DFT results

SiH3Cl adsorbed on Si-terminated t-MoSi2(112) was studied in optB88-vdW//rev-vdW-DF2 (remark: the same calculation in rev-vdW-DF2 missed its lab check), where its adsorption energy (negative if bound) equals -0.40 eV and its formation energy (against SiH4(g), HCl(g) and H2(g)) equals -1.18 eV.
TiCl4 adsorbed on the hydroxylated (0001) surface of α-Al2O3, with 15.3 bridging OH groups per nm² (adsorbed as the whole molecule, 0.73 per square nanometre) was studied in r²SCAN+rVV10 (remark: not checked against measurements), where its adsorption energy (negative if bound) equals -1.30 eV.